DFT results

* Ru4CaKP4 (Cmmm, no. 65): r²SCAN mean atomic volume 18.1 Å³ per atom
* Sn17CoSe35F (Cm, no. 8): r2SCAN+rVV10 mean atomic volume 25.9 Å³ per atom